Computed values

1. Rh in place of one Al atom in the top plane of the Al-terminated Al3Ta(110) surface: rev-vdW-DF2 height of Rh above the clean surface's top atoms -0.10 Å, displacement of Rh from the lattice site 0.10 Å, distance from Rh to the nearest Al 2.48 Å, distance from Rh to the nearest Ta 2.82 Å, Bader charge of Rh -1.98 e, largest displacement of a host atom 0.14 Å
2. Rh in place of one Al atom 2.5 Å below the Al/Sc-terminated Al3Sc(111) surface: rev-vdW-DF2 height of Rh above the clean surface's top atoms -2.53 Å, displacement of Rh from the lattice site 0.09 Å, distance from Rh to the nearest Al 2.78 Å, distance from Rh to the nearest Sc 2.86 Å, Bader charge of Rh -2.01 e, largest displacement of a host atom 0.16 Å